La₃Pd₃SnP₂ (P6₃/mmc)
functional: r2SCAN
ρ_calc: 7.38 g/cc
energy above the lowest-energy combination of other phases: 49 meV/atom
E_coh per atom: 5.03 eV/atom
Fermi-level density of states: 0.17 per eV per atom

Sc2NbNi2C5 (I4/mmm)
functional: r2SCAN
ρ_calc: 5.81 g/cc
energy above the lowest-energy combination of other phases: 18 meV/atom
E_coh per atom: 6.61 eV/atom
Fermi-level density of states: 0.31 per eV per atom